First-principles data

r2SCAN on HSE06 geometries gives Zr on Hf's site in HfO2 (Pca21) (charge -1, spin 1/2, about C1 symmetry, nucleus: Hf with 7 O at 2.04 to 2.27 Å, 3.52 Å from the atom with the most spin) (remark: hardly checked against measurements for such a metal; the electron may be partly the host's own; the isotropic part lacks core polarization) an isotropic ¹⁷⁷Hf hyperfine coupling a of 14.0 MHz and an axial ¹⁷⁷Hf hyperfine coupling b (A∥ = a + 2b) of 0.39 MHz.